Calculated properties

Ti3Ir3Al2 (P4/mmm), double counting: fixed, bands: r2scan, kelvin: 600 by r2SCAN+DMFT at 600 K with a fixed double counting => proportion of states on the magnetic ions at the poorer edge of the DMFT band gap, defined as 0 if the gap is absent or set by a broad band 0.00 %
AgGaMgTe3 (#9), (110) slab by r2SCAN => surface energy 0.36 J/m2
AgCu8 (#71) by r2SCAN => E_form 0.04 eV/atom
2H delafossite AgAlO2, (21-30) slab by r2SCAN+rVV10 => surface energy 1.54 J/m2